First-principles data

We ran transition-state theory on r²SCAN+rVV10 on one H2O molecule in SiO2 in the amorphous state (single-cell bottleneck in a ring containing 11 silicon and 11 oxygen atoms, center-to-nearest-atom distance 2.18 Å in the pristine glass, closest approach 1.71 Å between H and O) (remark: this method missed its lab check on average over such films; a learned potential made the glass; may hold only below about 10^5 Pa; a lower path may be missing; the top is approximate, as no saddle converged; uncertain by an order of magnitude or more; a real film may be far more permeable) and found that its log10 of the permeability in mol/(m s Pa) (that cell's, dilute gas, 25 °C) is -18.7.
When one triplet O2 molecule in hydrogenated amorphous carbon (a-C:H, 36 at.% H, C96H54 cell) (at the bottleneck of a single glass model, 21-ring of C atoms, centered 1.44 Å from the nearest atom of the undeformed glass, closest gas–glass pair O–H at 1.94 Å) is calculated with transition-state theory on r²SCAN+rVV10 (remark: not checked against measurements; the glass is a bond-switching model; the search can miss sites where the gas takes an electron or reacts; uncertain by an order of magnitude or more; a real film may be far more permeable), the log10 of the permeability in mol/(m s Pa) (that cell's, dilute gas, 200 °C) is -25.7 and the log10 of the permeability in mol/(m s Pa) (that cell's, dilute gas, 400 °C) is -22.4.
We ran transition-state theory on rev-vdW-DF2 on r²SCAN+rVV10 geometries on one H2O molecule in Al2O3 in the amorphous state (remark: not checked against measurements; a learned potential made the glass; for the intact gas, which may also react with the glass; may be too low, as a cell with no path isn't counted; uncertain by an order of magnitude or more; a real film may be far more permeable; in some cells the gas reacts beyond the saddle, or a lower path may be missing) and found that its log10 of the permeability in mol/(m s Pa) (dilute gas, 200 °C, median from one cell) is -41.6 and its log10 of the permeability in mol/(m s Pa) (dilute gas, 400 °C, median from one cell) is -34.0.
When one H2O molecule in TiO2 in the amorphous state (at the bottleneck of one simulation cell, centered 2.04 Å from the nearest atom of the unperturbed glass, shortest guest–host contact H···O 1.59 Å) is calculated with transition-state theory on r²SCAN+rVV10 (remark: not checked against measurements; a learned potential made the glass; for the intact gas, which may also react with the glass; the gas only turns or shifts at the saddle; a lower path may be missing; uncertain by an order of magnitude or more; a real film may be far more permeable), the log10 of the permeability in mol/(m s Pa) (that cell's, dilute gas, 200 °C) is -32.0 and the log10 of the permeability in mol/(m s Pa) (that cell's, dilute gas, 400 °C) is -27.3.
We ran transition-state theory on r²SCAN+rVV10 on one CH4 molecule in H-free a-SiO_xC_y with 9 at.% C (cell composition Si42C10O64) (single-cell bottleneck in a ring containing 9 silicon and 9 oxygen atoms, center-to-nearest-atom distance 2.44 Å in the pristine glass, closest approach 2.21 Å between H and O) (remark: not checked against measurements; the glass is a bond-switching model; uncertain by an order of magnitude or more; a real film may be far more permeable) and found that its log10 of the permeability in mol/(m s Pa) (that cell's, dilute gas, 200 °C) is -22.9, its log10 of the permeability in mol/(m s Pa) (that cell's, dilute gas, 400 °C) is -20.6 and its log10 of the permeability in mol/(m s Pa) (that cell's, dilute gas, 900 °C) is -18.0.
We ran transition-state theory on r²SCAN+rVV10 on one Ar atom in Ta2O5 in the amorphous state (at the bottleneck of one simulation cell, centered 1.24 Å from the nearest atom of the unperturbed glass, shortest guest–host contact Ar···O 2.64 Å) (remark: not checked against measurements; a learned potential made the glass; bonds of the glass change; one of the path's saddles is unconfirmed, so the barrier may be too low; uncertain by an order of magnitude or more; a real film may be far more permeable) and found that its log10 of the permeability in mol/(m s Pa) (that cell's, dilute gas, 25 °C) is -78.3, its log10 of the permeability in mol/(m s Pa) (that cell's, dilute gas, 200 °C) is -54.5 and its log10 of the permeability in mol/(m s Pa) (that cell's, dilute gas, 400 °C) is -42.4.
When one Ar atom in Al3O3N in the amorphous state is calculated with transition-state theory on r²SCAN on r²SCAN+rVV10 geometries (remark: not checked against measurements; a learned potential made the glass; uncertain by an order of magnitude or more; a real film may be far more permeable; in some cells one of the path's saddles is unconfirmed, so the barrier may be too low, or a lower path may be missing), the log10 of the permeability in mol/(m s Pa) (dilute gas, 25 °C, median over 5 cells) is -113.5, the log10 of the permeability in mol/(m s Pa) (dilute gas, 200 °C, median over 5 cells) is -76.6 and the log10 of the permeability in mol/(m s Pa) (dilute gas, 400 °C, median over 5 cells) is -57.9.
We ran transition-state theory on r²SCAN+rVV10 on one Ne atom in non-crystalline SiOCN with 11 atom % H (represented by Si40O40N18C10H14) (at the bottleneck window of one cell, a ring made up of 11 Si, 2 C, 2 N and 7 O, centered 2.25 Å from the nearest atom of the guest-free glass, shortest contact r(Ne···H) = 2.30 Å) (remark: not checked against measurements; the glass is a bond-switching model; the top is approximate, as no saddle converged; uncertain by an order of magnitude or more; a real film may be far more permeable) and found that its log10 of the permeability in mol/(m s Pa) (that cell's, dilute gas, 25 °C) is -12.9, its log10 of the permeability in mol/(m s Pa) (that cell's, dilute gas, 200 °C) is -13.1 and its log10 of the permeability in mol/(m s Pa) (that cell's, dilute gas, 400 °C) is -13.2.